bare rutile GeO2(110), etch step *OH + *OH → *O + H2O(g) (H2O forming from OH and a neighbouring OH; once the site has reacted with 2 HCl), 1.07 nm² cell by HSE06-D3(BJ)//r²SCAN+rVV10 (remark: not checked against measurements; sensitive to the slab's thickness; the initial surface may have a lower form) -> ΔE_rxn (to separated products) 3.24 eV, reaction energy with the products still on the surface, before desorption 1.46 eV